Simulation summary

pristine Ta(110), N atom (bonded to 5 Ta of the surface) of reacted NF3 (split into N (on Ta) and 3 × F (on Ta)), θ = 0.81 nm⁻² | r2SCAN on r2SCAN+rVV10 geometries (remark: other products may be lower) | atoms-in-molecules (AIM) charge on N in the ground state: -1.70 e | Q_Bader of N (final state, incl. core-hole charge): -1.40 e | Bader electrons gained by the adsorbate upon core-hole creation (overestimates the charge transfer): 0.70
2H-aluminum nitride, substitutional Be impurity at the Al site paired with a substitutional Ge impurity at the Al site, q = 0 | r²SCAN | q_Bader(N) for one atom 1.1 Å from the defect center: -2.10 e | q_Bader(N) for one atom 2.1 Å from the defect center: -2.14 e | average partial charge from Bader analysis of 2 nitrogen atoms 2.4 Å away from the defect center: -2.41 e | average partial charge from Bader analysis of 2 aluminum atoms 2.7 Å away from the defect center: 2.41 e | average partial charge from Bader analysis of 2 nitrogen atoms 3.0 Å away from the defect center: -2.15 e | q_Bader(N) for one atom 3.2 Å from the defect center: -2.41 e
TiN(111)/orthorhombic Hf0.5Zr0.5O2/TiN(111) stack with 5.6 additional O atoms per nm², N atom (bonded to 1 Si at 1.86 Å and 5 Ti at 2.10 to 2.45 Å; bonded to the added Si; 0.9 Å into the electrode from the electrode's outer plane that the polarization points towards) at Si on Ti's site (in the electrode's outer plane that the polarization points towards) in a stack | r²SCAN (remark: one small model of the interface; the oxide has a head-to-head domain wall) | nitrogen net charge from Bader partitioning of the ground-state density: -2.01 e
TiN(111) with a full NH adlayer extending the nitrogen sublattice, surface N atom (bonded to 3 Ti, and to Si of the adsorbate; level with the adsorbate-free surface's top heavy atom) beside the adsorbed product of the step N-H* + SiH3(NiPr2) → N-SiH3* + HNiPr2, θ = 1.08 nm⁻² | r2SCAN on r2SCAN+rVV10 geometries (remark: an idealized termination; the product may have lower forms) | atoms-in-molecules (AIM) charge on N in the ground state: -1.87 e | Q_Bader of N (final state, incl. core-hole charge): -1.54 e
bare monoclinic ZrO2(-111), N atom (bonded to 2 N, and to Zr of the surface) of intact adsorbed benzotriazole, coverage 0.75 per nm² | r2SCAN on r2SCAN+rVV10 geometries | atoms-in-molecules (AIM) charge on N in the ground state: -0.12 e
pristine β-Si3N4(10-10), surface N atom (bonded to 3 Si; 2.0 Å below the adsorbate-free surface's top heavy atom) beside reacted acetylacetone (enol) (split into C5H7O2 (on Si) and H (on N)), θ = 0.76 nm⁻² | r2SCAN on r2SCAN+rVV10 geometries (remark: other products may be lower) | atoms-in-molecules (AIM) charge on N in the ground state: -2.32 e | Q_Bader of N (final state, incl. core-hole charge): -1.73 e
hydroxylated anatase TiO2(001), with 4.7 terminal OH per nm², N atom (bonded to C and N, and to Ti of the surface) of intact adsorbed 1,2,4-triazole, coverage 0.78 per nm² | r2SCAN on r2SCAN+rVV10 geometries (remark: the real surface's full reconstruction is left out) | atoms-in-molecules (AIM) charge on N in the ground state: -0.82 e | Q_Bader of N (final state, incl. core-hole charge): -0.81 e | Bader electrons gained by the adsorbate upon core-hole creation (overestimates the charge transfer): 0.17
bare Ge(100), with buckled dimers (p(2×2)), N atom (bonded to 2 C and Hf, and to Ge of the surface; one of 2 alike) of intact adsorbed HfCp(NMe2)3, coverage 0.78 per nm² | r2SCAN on r2SCAN+rVV10 geometries (remark: partly dissociated, with a bond stretched by over 18%) | atoms-in-molecules (AIM) charge on N in the ground state: -1.25 e | Q_Bader of N (final state, incl. core-hole charge): -1.20 e | Bader electrons gained by the adsorbate upon core-hole creation (overestimates the charge transfer): 0.32 | initial-state ΔBE(N 1s) range across like atoms (max − min): 0.14 eV
bare Cu(111), N atom (bonded to 2 C and Si) of intact adsorbed SiMe(NMe2)3, coverage 1.14 per nm² | r2SCAN on r2SCAN+rVV10 geometries (remark: the hole is probably overscreened in this small cell; a charge-transfer final state, so the main line may lie higher) | Q_Bader of N (final state, incl. core-hole charge): -1.32 e | Bader electrons gained by the adsorbate upon core-hole creation (overestimates the charge transfer): 0.59
hydroxylated β-Ga2O3(010) at a terminal OH coverage of 5.8 nm⁻² and a bridging OH coverage of 5.8 nm⁻², N atom (in C11H25HfN3; bonded to H, 2 C and Hf) of reacted HfCp(NMe2)3 (turned into C11H25HfN3 (with H2 from the slab, on O)), θ = 0.73 nm⁻² | r2SCAN on r2SCAN+rVV10 geometries (remark: other products may be lower) | atoms-in-molecules (AIM) charge on N in the ground state: -1.21 e | Q_Bader of N (final state, incl. core-hole charge): -1.21 e | Bader electrons gained by the adsorbate upon core-hole creation (overestimates the charge transfer): 0.09
Ir (space group Fm-3m), cleavage through a sheet of interstitial N in the (111) plane, 3.91 N per nm² or 1 per 4 primitive cells of the plane, neutral cell, cut between atomic planes 2.22 Å apart, with N on the relaxed surface after cleaving | r²SCAN | partial charge on nitrogen from Bader analysis: -0.75 e | d_min(N-Ir): 1.957 Å | height of nitrogen relative to the outermost substrate atom: 1.12 Å
OH-terminated α-cristobalite SiO2(101) bearing 4.9 single Si–OH groups per square nanometer, N atom (in C9H17N2O3Zr; bonded to 2 C and Zr; one of 2 alike) of the adsorbed product of the step O-Zr(C5H5)(NMe2)2* + O3 → O-Zr(NMe2)2(C5H5O3)* (earlier: ZrCp(NMe2)3 binds at O-H and loses NMe2 as HNMe2), θ = 0.61 nm⁻² | r2SCAN on r2SCAN+rVV10 geometries (remark: the product may have lower forms) | atoms-in-molecules (AIM) charge on N in the ground state: -1.30 e | Q_Bader of N (final state, incl. core-hole charge): -1.20 e | Bader electrons gained by the adsorbate upon core-hole creation (overestimates the charge transfer): 0.10 | initial-state ΔBE(N 1s) range across like atoms (max − min): 0.15 eV
wurtzite gallium nitride (space group No. 186), substitutional Li impurity at the Ga site paired with interstitial Li, q = -1 | r²SCAN | q_Bader(N) for one atom 1.8 Å from the defect center: -1.70 e | average partial charge from Bader analysis of 2 nitrogen atoms 1.9 Å away from the defect center: -1.68 e | q_Bader(N) for one atom 2.8 Å from the defect center: -1.68 e | average partial charge from Bader analysis of 2 gallium atoms 2.8 Å away from the defect center: 1.56 e | average partial charge from Bader analysis of 2 gallium atoms 2.9 Å away from the defect center: 1.59 e | average partial charge from Bader analysis of 3 nitrogen atoms 3.2 Å away from the defect center: -1.64 e
hydroxylated wurtzite ZnO(10-10) with 3.0 terminal OH, 3.0 bridging OH and 3.0 H2O per nm², N atom (in C8H25HfN4; bonded to 2 C and Hf; one of 3 alike) of reacted Hf(NMe2)4 (turned into C8H25HfN4 (with H from the slab, on O)), θ = 0.75 nm⁻² | r2SCAN on r2SCAN+rVV10 geometries (remark: other products may be lower) | atoms-in-molecules (AIM) charge on N in the ground state: -1.29 e | Q_Bader of N (final state, incl. core-hole charge): -1.20 e | Bader electrons gained by the adsorbate upon core-hole creation (overestimates the charge transfer): 0.12 | initial-state ΔBE(N 1s) range across like atoms (max − min): 0.22 eV
bare C54-phase TiSi2(001), N atom (bonded to 2 C and Ta; N-C 1.43 to 1.45 Å, N-Ta 2.04 Å; one of 4 alike) of intact adsorbed Ta(NMe2)5, θ = 0.64 nm⁻² | r2SCAN on r2SCAN+rVV10 geometries (remark: the thin slab distorts; the surface is metastable, as it has a lower form; at best metastable, as a reacted form is lower; the hole is probably overscreened in this small cell) | Q_Bader of N (final state, incl. core-hole charge): -1.20 e | Bader electrons gained by the adsorbate upon core-hole creation (overestimates the charge transfer): 0.43
Ru(0001), with a full layer of H in fcc hollows, N atom (in a molecule with no bond to the surface; bonded to N and C) of intact adsorbed benzotriazole, coverage 0.99 per nm² | r2SCAN on r2SCAN+rVV10 geometries (remark: a charge-transfer final state, so the main line may lie higher) | Q_Bader of N (final state, incl. core-hole charge): -0.76 e | Bader electrons gained by the adsorbate upon core-hole creation (overestimates the charge transfer): 0.60
(100)-oriented Si0.5Ge0.5 with a bare surface (tilted dimers, p(2×2) superstructure), N atom (bonded to 2 C and Hf; one of 2 alike) of intact adsorbed Hf(NMe2)4, θ = 0.82 nm⁻² | r2SCAN on r2SCAN+rVV10 geometries (remark: one random arrangement of the alloy; a bond of the surface opens) | atoms-in-molecules (AIM) charge on N in the ground state: -1.26 e | Q_Bader of N (final state, incl. core-hole charge): -1.19 e | Bader electrons gained by the adsorbate upon core-hole creation (overestimates the charge transfer): 0.31
clean h-La2O3(0001) surface, N atom (bonded to 2 C and Si, and to La of the surface; one of 2 alike) of intact adsorbed SiMe2(NMe2)2, θ = 0.83 nm⁻² | r2SCAN on r2SCAN+rVV10 geometries (remark: a little less sure, as it converged slowly) | Q_Bader of N (final state, incl. core-hole charge): -1.26 e | Bader electrons gained by the adsorbate upon core-hole creation (overestimates the charge transfer): 0.18
h-BN (space group P63/mmc), C on B's site next to Si on B's site, at the measured lattice, charge 0, atom: N with 1 C at 1.33 Å, 1 B at 1.47 Å and 1 Si at 1.82 Å, 1.3 Å from the defect | r²SCAN | QTAIM atomic charge of N in the ground state: -1.85 e | change in N Bader charge relative to the perfect crystal: 0.37 e
surface-hydroxylated m-HfO2(001) (7.6 OH_br/nm²), N atom (bonded to 2 C and Hf, and to Hf of the surface) of intact adsorbed HfCp(NMe2)3, θ = 0.95 nm⁻² | r2SCAN on r2SCAN+rVV10 geometries (remark: partly dissociated, with a bond stretched by over 18%; at best metastable, as a reacted form is lower) | atoms-in-molecules (AIM) charge on N in the ground state: -1.29 e | Q_Bader of N (final state, incl. core-hole charge): -1.21 e | Bader electrons gained by the adsorbate upon core-hole creation (overestimates the charge transfer): 0.19
Si(100)-2×1 surface saturated with H–Si–Si–NH2 dimers, all oriented the same way within a row, surface N atom (bonded to H and Si, and to C of the adsorbate; level with the adsorbate-free surface's top heavy atom) beside reacted CF2 (turned into CHF2 (with H from the slab, on N)), θ = 0.85 nm⁻² | r2SCAN on r2SCAN+rVV10 geometries (remark: other products may be lower) | atoms-in-molecules (AIM) charge on N in the ground state: -1.62 e | Q_Bader of N (final state, incl. core-hole charge): -1.39 e
ZB gallium arsenide, substitutional Be impurity at the Ga site paired with a substitutional N impurity at the As site, charge -1, atom: N with 1 Be at 1.77 Å and 3 Ga at 2.06 to 2.07 Å, part of the defect | r²SCAN | QTAIM atomic charge of N in the ground state: -1.60 e
clean Cu2O(111) surface, N atom (in C5H8N2; bonded to 3 C; one of 2 alike) of reacted 1,3-dimethylimidazol-2-ylidene (turned into C5H8N2O (with O from the slab, with no bond to the surface)), θ = 0.81 nm⁻² | r2SCAN on r2SCAN+rVV10 geometries (remark: another termination may be more stable; the surface is metastable, as it has a lower form; includes a rearrangement of the slab; other products may be lower) | atoms-in-molecules (AIM) charge on N in the ground state: -1.33 e
am-Ta2O5 with a surface OH concentration of 4.7 per nm², N atom (in C4H12HfN2; bonded to 2 C and Hf; one of 2 alike) of the adsorbed product of the step O-H* + O-Hf(NMe2)3* → (O)2Hf(NMe2)2* + HNMe2 (earlier: Hf(NMe2)4 binds at O-H and loses NMe2 as HNMe2), θ = 0.79 nm⁻² | r2SCAN on r2SCAN+rVV10 geometries (remark: one small patch, and a learned potential made the glass; the surface is metastable, as it has a lower form; the product may have lower forms) | atoms-in-molecules (AIM) charge on N in the ground state: -1.29 e | Q_Bader of N (final state, incl. core-hole charge): -1.19 e | Bader electrons gained by the adsorbate upon core-hole creation (overestimates the charge transfer): 0.17 | initial-state ΔBE(N 1s) range across like atoms (max − min): 0.13 eV
pristine W(110), N atom (bonded to 2 H, and to 2 W of the surface) of intact adsorbed NH2, θ = 0.88 nm⁻² | r2SCAN on r2SCAN+rVV10 geometries (remark: at best metastable, as a reacted form is lower) | atoms-in-molecules (AIM) charge on N in the ground state: -1.39 e | Q_Bader of N (final state, incl. core-hole charge): -1.33 e | Bader electrons gained by the adsorbate upon core-hole creation (overestimates the charge transfer): 0.51
distorted, bare (100) slab of cubic TaN, surface N atom (bonded to 5 Ta, and to W of the adsorbate; 0.6 Å below the adsorbate-free surface's top heavy atom) beside intact adsorbed WCl5, θ = 0.65 nm⁻² | r2SCAN on r2SCAN+rVV10 geometries (remark: the thin slab distorts; the surface is metastable, as it has a lower form) | atoms-in-molecules (AIM) charge on N in the ground state: -1.74 e | Q_Bader of N (final state, incl. core-hole charge): -1.45 e